Calculated properties

rev-vdW-DF2 predicts that Ga1 La1 Ni2 in #166 has a formation energy of -0.54 eV per atom.
r2SCAN gives In1 Pb1 Ti6 in #200 a formation energy of -0.15 eV per atom.